Computed values

CoNa3O4 (I-42m, no. 121) | r2SCAN meta-GGA | largest atomic moment: 2.26 μB | magnetisation: 0.00 T | lead of parallel spins over the best other order: -32.2 meV per magnetic atom
Cr3TeBr6F (P3m1) | r²SCAN+rVV10 | largest atomic moment: 2.78 μB | magnetisation: 0.38 T | lead of parallel spins over the best other order: 3 meV per magnetic atom
Cs5GdSe4 (P-4m2) | DFT (PBE) | largest atomic moment: 6.93 μB | magnetisation: 0.16 T | lead of parallel spins over the best other order: 0.0 meV per magnetic atom
A15 V<sub>3</sub>Ge | r2SCAN meta-GGA (remark: the magnetic order is undecided) | largest atomic moment: 0.12 μB | magnetisation: 0.11 T | size of the spin polarisation at Fermi level: 33 % | lead of parallel spins over the best other order: 1 meV per magnetic atom